{"formula": "silicon atom in place of aluminum at the Σ5 [001](310) symmetric tilt grain boundary in L12 Al3Sc", "case": "one Al atom replaced by solute per 1.06 nm² of GB, 2.8 Å from the boundary plane", "xc": "r2SCAN", "remark": "not checked against measurements", "segregation energy relative to a substitutional site in bulk Al3Sc (negative = favorable segregation) [eV]": -0.23}
{"formula": "S substituting for Sc at the coincidence interface of Al3Sc(111) with two sheets of graphene", "case": "one solute in every 0.87 nm², 3:16 surface cells coincident, 30° twist, graphene lattice strained by 1.8% and 1.8%", "xc": "RPBE+D4", "remark": "not checked against measurements; an idealized interface, with no sites tried inside the graphene; the solute relaxes over 1 Å off that site", "lowest segregation energy, referenced to a substitutional site in bulk Al3Sc (negative values favour segregation) [eV]": -1.49}
{"formula": "Sc replacing Al at the coincidence heterointerface of Al3Sc(111) and the N-terminated (0001) face of WC-prototype TaN", "case": "substituting on the most open Al site, one antisite atom per 0.87 nm², matched at 1:4 surface cells, rotated by 0°, TaN strained by -1.6% and -1.6%", "xc": "r2SCAN", "remark": "not checked against measurements; an idealized interface, with no sites tried inside the TaN", "segregation energy relative to a substitutional site in bulk Al3Sc (negative = favorable segregation) [eV]": -0.03}
{"formula": "Sc substituting for Al at the coincidence interface of Al3Sc(111) with Si-terminated 3C-SiC(111)", "case": "one antisite in an interface area of 1.16 nm², surface-cell ratio 4:13, relative rotation 13.9°, mismatch accommodated in SiC (4.1%, 4.1%)", "xc": "r2SCAN", "remark": "not checked against measurements; an idealized interface, with no sites tried inside the SiC", "lowest segregation energy, referenced to a substitutional site in bulk Al3Sc (negative values favour segregation) [eV]": -1.88}
{"formula": "S_Al substitutional defect at the Al3Sc(111)/Ti(0001) coincidence-lattice interface", "case": "Al site, d = 3.6 Å from interface, 0.87 nm²/solute atom, surface cells 1:4, twist θ = 0°, ε(Ti) = -1.6% and -1.6%", "xc": "r2SCAN", "remark": "not checked against measurements; an idealized interface, with no sites tried inside the Ti", "segregation energy relative to a substitutional site in bulk Al3Sc (negative = favorable segregation) [eV]": -0.20}
{"formula": "Cu-for-Sc substitution at the coincidence-site-lattice interface of Al3Sc(111) with O-terminated α-quartz SiO2(0001)", "case": "substitution at the most open Sc site, coverage one solute per 0.87 nm², 3 and 4 surface cells matched, relative rotation 30°, SiO2 strained 1.7% and 1.7%", "xc": "r2SCAN", "remark": "not checked against measurements; an idealized interface, with no sites tried inside the SiO2; the partner has distorted; a lower structure may exist; the solute relaxes over 1 Å off that site", "segregation energy relative to a substitutional site in bulk Al3Sc (negative = favorable segregation) [eV]": -1.03}
{"formula": "S at the Sc site in the (111)-oriented Al3Sc/TiN coincidence-lattice interface with N-terminated TiN", "case": "on the highest-compression Sc site, 1 solute per 0.87 nm², 1:4 surface-cell ratio, 0° in-plane rotation, TiN under -3.4% and -3.4% strain", "xc": "r2SCAN", "remark": "not checked against measurements; an idealized interface, with no sites tried inside the TiN; the solute relaxes over 1 Å off that site", "segregation energy relative to a substitutional site in bulk Al3Sc (negative = favorable segregation) [eV]": -0.33}